Calculated properties

γ-InSe, tin substitutional on selenium (site 2 of 2), 1 of 14 replaced by r2SCAN+D3(BJ) → lattice constant a 4.090 Å, c-axis length 24.77 Å, average nearest-neighbor distance at the 3-coordinate dopant site 2.751 Å, ΔV/V (per-atom volumes) 0.830 %